| Formula | Case | Theory | Remark | Result |
|---|---|---|---|---|
| MoO2Br2* → MoOBr2* + O* on Mo(111) | - | harmonic transition-state theory on rev-vdW-DF2 | this method missed its lab check on barriers; it probably has a faster way to split | log10 kf(200 °C) in s⁻¹ 5.0; log10 kf(300 °C) in s⁻¹ 6.4; log10 kf(400 °C) in s⁻¹ 7.4; lg(k_rev/s⁻¹) at 300 °C, site-normalised, unit coverages 6.4; log10 of the reactive uptake coefficient per gas-surface collision at T = 300 °C 0.0 |
| α-quartz SiO2 | oxygen divacancy, charge +2, atom: O with 3 Si at 1.77 to 1.81 Å, 1.8 Å from the defect | HSE06 ΔSCF on r2SCAN geometries | such values missed their lab check; an unsure alignment | O 1s core-level binding energy shift from the defect-free crystal 3.56 eV |
| rutile-phase TiO2 containing 2 Al in place of Ti and 1 vacant O site per 16 formula units | lowest arrangement found, (001) film clamped to the lattice of RuO2, space group Fmm2, the ideal rutile cell's axes a ≤ b | r2SCAN+rVV10 | not checked against measurements; the rutile cell can't hold a distortion that may lower it; functionals disagree on whether it's polar; undoped rutile TiO2 comes out much too soft; includes local shifts around the defects | polar displacement parallel to a averaged over titanium sites 0.031 Å; average polar displacement of Ti along b 0.031 Å; c component of the average Ti polar displacement 0.000 Å |
| gas-phase dissociative ionization e⁻ + HfCl3(SMe) → HfCl2(SMe) + Cl⁺ + 2 e⁻ | - | B2GP-PLYP-D3(BJ)//ωB97X-D3(BJ) | not checked against measurements | thermochemical reaction threshold ΔE(0 K) 18.25 eV |
| wurtzite ZnO with Mg on 25% of the cation sites, with the dopants filling adjacent basal planes in turn | stress-free, Zn36Mg12O48 cell, uniform polarization reversal through the layered hexagonal structure | PBEsol | - | spontaneous polarisation along c, taken as half the switched charge 82.7 μC cm⁻² |
| pristine W(110) | reaction MoCl5 → MoCl4* + Cl* at a full inhibitor layer of 1,3-diisopropylimidazol-2-ylidene (bound by IiPr → C9H15N2* + ½ H2; 1.3 per nm²), surface cell area 1.48 nm² | r2SCAN+rVV10 | not checked against measurements; other bonds change too; the inhibitors move aside, over an unknown barrier | ΔE, separated reactants → adsorbed products -6.72 eV |
| anatase TiO2 with 1 Hf for Ti in 16 formula units | stress-free, space group P-4m2, the ideal anatase cell's axes a ≤ b | PBEsol | not checked against measurements | lattice parameter along the a axis 3.783 Å; lattice constant b 3.783 Å; lattice parameter c 9.628 Å; formula-unit volume 34.44 Å3 |
| CH3CN adsorbed on Co(0001) | - | RPBE//rev-vdW-DF2 | the same calculation in rev-vdW-DF2 missed its lab check on binding energies | free energy of adsorption with harmonic vibrational contributions at 200 °C and 10 Pa 0.54 eV; free energy of adsorption with harmonic vibrational contributions at 300 °C and 10 Pa 0.80 eV; free energy of adsorption with harmonic vibrational contributions at 400 °C and 10 Pa 1.05 eV |